compound & space group & system & theory & remark & result \\
\hline
w-AlN:Sc with Sc at 20.8% of cation sites & - & no applied stress, one quasirandom Al38Sc10N48 supercell, single-domain homogeneous reversal by way of the h-BN-type structure & DFT (r2SCAN) & the same calculation in r2SCAN+rVV10 missed its lab check; real films switch at far lower fields & intrinsic coercive field from the path's steepest slope (forward) 21.2 MV/cm; intrinsic coercive field from the path's steepest slope (backward) 21.2 MV/cm \\
(0001)-oriented α-Al2O3 with its surface hydroxylated to 15.3 bridging OH per nm² & - & surface O atom (bonded to 2 Al, and to Al of the adsorbate; accepting an H bond from O; level with the adsorbate-free surface's top heavy atom; one of 2 alike) beside the adsorbed product of the step O-H* + O-AlEt2* → (O)2AlEt* + C2H6 (earlier: AlEt3 monomer binds at O-H and loses Et as C2H6), adsorbate coverage of 0.73 per nm² & PBEsol ΔSCF on r2SCAN+rVV10 geometries & its lab check passed, but had no case like this; the product may have lower forms & core-level O 1s binding energy (from the vacuum level of the adsorbate-free surface, calibrated to one measured line) 534.02 eV; core-level O 1s binding-energy shift (relative to the substrate's own line) -0.32 eV \\
InGaZnO4 & P2/m & Mn on Ga's site, with its cations ordered, in its lowest form at each charge & hybrid DFT (HSE06) & not checked against measurements & transition level above valence band (+1/0) 1.07 eV; pressure coefficient of the transition level's height above the valence band (+1/0) -1 meV/GPa; pressure coefficient of the transition level's depth below the conduction band (+1/0) 24 meV/GPa \\
F⁻-promoted hydrolytic cleavage of the Si–N bond of Si(OH)3-N(SiH3)2 (a cluster representing silicon nitride) in water & - & adduct-free direct pathway, 1 M etchant, 3 added explicit waters & ωB97M-V/SMD//B3LYP-D4 & this method missed its lab check & electronic energy of the reactant complex relative to the separated reactants -65.2 kJ/mol; electronic energy of the transition state relative to the separated reactants (Si-O forms, Si-N breaks and H transfer) 27.5 kJ/mol; electronic energy of the product complex relative to the separated reactants -82.3 kJ/mol \\
MoF5_ads + BH2_ads → MoF4_ads + BH2F_ads over Mo(110) & - & - & optB88-vdW//rev-vdW-DF2 & this method puts whole depositions too far uphill & reaction energy (each species adsorbed separately) -0.35 eV \\
β-silicon nitride & - & point defect Zn_i & r2SCAN with HSE06 band edges & a lower state may be missing; such peaks were too low in GaN & emission peak if radiative (hole capture at charge 0) 2.17 eV \\
α-quartz SiO2 & P3221 & Pt migration by the interstitial mechanism, path: the lowest for long-range travel along one line, charge 0 & hybrid DFT (HSE06) & a rival form or path lies close; not checked against measurements & lowest principal value of the saddle's elastic dipole less the ground state's orientation average (positive if it expands the crystal) -3.1 eV; middle principal value of the saddle's elastic dipole less the ground state's orientation average (positive if it expands the crystal) -0.2 eV; highest principal value of the saddle's elastic dipole less the ground state's orientation average (positive if it expands the crystal) 2.1 eV \\
OH-terminated m-ZrO2(-111) (4.5 bridging OH nm⁻²) & - & N atom (in C4H13N2OZr; bonded to 2 C and Zr) of the adsorbed product of the step O-Zr(NMe2)3* + H2O → O-Zr(NMe2)2(OH)* + HNMe2 (earlier: Zr(NMe2)4 binds at O-H and loses NMe2 as HNMe2), adsorbate coverage of 0.75 per nm² & HSE06 ΔSCF on r2SCAN+rVV10 geometries & not checked against measurements; the product may have lower forms & core-level N 1s binding-energy shift (relative to N bonded to 2 C and Zr in gaseous Zr(NMe2)4) -0.48 eV \\
palladium silicide (Pd2Si) & P-62m & at stoichiometry & PBEsol + transition-state theory with r2SCAN vibrations & the same calculation in r2SCAN missed its lab check on diffusion in compounds; the crystal distorts easily, so it may depend on the cell; a lower path may exist & Arrhenius activation energy at 300 °C of the net-transport (not tracer) diffusivity of Si (along c) 0.75 eV \\
amorphous TiO2 with 4.1 OH per nm² & - & reaction O-H* + HfCp2Me2 → O-Hf(C5H5)Me2* + CpH (HfCp2Me2 = bis(cyclopentadienyl)dimethylhafnium), 1.46 nm² cell, gas at 10 Pa & transition-state theory on HSE06-D3(BJ)//r2SCAN+rVV10 & r2SCAN+rVV10 missed its lab check on sticking probabilities; one patch of a glass that a learned potential made; with estimated vibrations & log10 of the net rate per site in s⁻¹, ignoring competing reactions (150 °C) -2.0; log10 of the net rate per site in s⁻¹, ignoring competing reactions (250 °C) -1.3; log10 of the net rate per site in s⁻¹, ignoring competing reactions (350 °C) -1.5; log10 of the net rate per site in s⁻¹, ignoring competing reactions (450 °C) -1.6 \\
amorphous indium gallium zinc oxide with an atomic ratio of In:Ga:Zn = 2:2:1 & - & In atom (bonded to 6 O at 2.05 to 2.36 Å), pristine, quenched model 4 & LAK on r2SCAN geometries & such values missed their lab check, which had only other elements; a learned potential made the glass & quadrupole coupling C_Q of ¹¹⁵In 76 MHz \\
monoclinic (P21/c) Hf0.5Zr0.5O2 with Y on 6.25% of the cation sites and compensating vacancies on 1.56% of the O sites & - & clamped to the polar phase's (001) plane at +2% biaxial strain, in its own lowest orientation, one quasi-random Hf15Zr15Y2O63 cell & DFT-PBEsol & not checked against measurements & energy relative to the polar Pca21 film -77.2 meV per formula unit \\
Σ9 (771)/(-5-57)[1-10] asymmetric tilt grain boundary in diamond-cubic Ge & - & - & hybrid DFT (HSE06) & not checked against measurements; a lower structure may exist & grain boundary energy 0.433 J/m² \\
O-deficient t-Hf0.5Zr0.5O2 (P42/nmc) with 1.56% of O sites vacant and uncompensated & - & ε_xx = ε_yy = -2% referred to the polar phase's (111) plane, this phase's own lowest-energy orientation, one SQS realization, Hf16Zr16O63 & DFT (LDA) & not checked against measurements; the tetragonal cell is distorted, and is tetragonal only on average & shortest edge of the pseudocubic cell 5.059 Å; middle edge of the pseudocubic cell 5.060 Å; longest edge of the pseudocubic cell 5.176 Å \\
perovskite SrTiO3 with 1 Zr for Ti in 4 formula units & - & (111) film at 0% biaxial strain, space group P1, pseudocubic axes a ≤ b ≤ c & DFT (LDA) & not checked against measurements; for one orientation of the dopants; omits the quantum motion that keeps real SrTiO3 non-polar; includes local shifts around the defects & mean polar displacement of Ti along a 0.029 Å; mean polar displacement of Ti along b 0.034 Å; mean polar displacement of Ti along c 0.076 Å \\
GaN in the wurtzite structure & - & (0001) film, 0% epitaxial strain & G0W0@r2SCAN on r2SCAN+rVV10 geometries & the same calculation in HSE06 missed its lab check & calculated band gap 3.60 eV \\
silicon carbide (SiC) & P6_3mc & Sc_Si substitutional defect at a (0001) double Shockley SF (DSSF) with (6,2) stacking, 4H, Zhdanov sequence running toward the Si face, q = -1, with respect to the same defect at the bulk cubic site on the polar fault's low-energy side & PBEsol on rescaled r2SCAN geometries (VASP) & not checked against measurements; uncertain by about 0.01 eV from the potential step across the fault & site energy (0.9 Å from the fault's middle towards the anion face, in cubic stacking) 0.380 eV; site energy (1.6 Å from the fault's middle towards the cation face, in cubic stacking) 0.314 eV; site energy (4.1 Å from the fault's middle towards the cation face, in cubic stacking) 0.229 eV \\
the gas-phase reaction MoO2Br2 + cyclo[OSiH2OSiH2OSiH2] → MoO2(OSiH2OSiH2OSiH2Br)Br & - & second reactant: a molecular model of a siloxane ring of three Si; surface modeled: silica & PBE0-D3(BJ)//ωB97X-D3(BJ) & not checked against measurements & activation enthalpy at 298 K (from separated reactants, singlet path) 79.9 kJ/mol \\
dissociation of SbHF into SbH and F in the gas phase & - & - & B2GP-PLYP-D3(BJ)//ωB97X-D3(BJ) & not checked against measurements & bond dissociation energy at 0 K 4.18 eV \\
NHNH adsorbed on the Ru(0001) surface & - & - & RPBE//rev-vdW-DF2 & the same calculation in rev-vdW-DF2 missed its lab check & adsorption energy (negative if bound) -1.64 eV; formation energy (against NH3(g) and H2(g)) 1.61 eV \\
c-boron phosphide & - & point defect C_B, uncharged, spin magnetic moment 1 μ_B & r2SCAN + T-matrix and Boltzmann transport & this method missed its lab check; leaves out scattering by the defect's spin or reorientation; sensitive to a small gap between the defect's levels & lattice thermal conductivity at 300 K (1e17 defects/cm³) 473 W/(m K); lattice thermal conductivity at 300 K (1e18 defects/cm³) 472 W/(m K); lattice thermal conductivity at 300 K (1e19 defects/cm³) 465 W/(m K); lattice thermal conductivity at 300 K (1e20 defects/cm³) 406 W/(m K); lattice thermal conductivity at 300 K (1e21 defects/cm³) 225 W/(m K) \\
Nb on Mo's site beside N on S's site in free-standing monolayer 2H-MoS2 & - & - & hybrid DFT (HSE06) & such sites, shapes and spins missed their lab check & distance from the N atom to its nearest neighbour, Mo (charge -2) 1.99 Å; Bader charge of the N atom (charge -2) -1.24 e \\
bare m-HfO2(-111) surface & - & ordered monolayer of the alcohol C8H18O (R-OH → RO* + H*, R = octyl, H* on a surface anion), areal density 4.58 nm⁻², 2-molecule supercell & BEEF-vdW on rev-vdW-DF2 geometries & not checked against measurements; protons moved, so the layer isn't quite the equation's product & reaction energy per molecule (from the uncoated surface and the gas, negative if favourable) -1.37 eV \\
c-silicon & - & Vac_Si–Li_i, charge +1, spin 1, about Cs symmetry, nucleus: Si with 4 Si at 2.36 to 2.37 Å, 3.68 Å from the atom with the most spin, mean of 2 alike & hybrid DFT (HSE06) & the isotropic part lacks core polarization & principal ²⁹Si hyperfine value (smallest in size) -8.58 MHz; principal ²⁹Si hyperfine value (middle in size) -9.13 MHz; principal ²⁹Si hyperfine value (largest in size) -16.7 MHz \\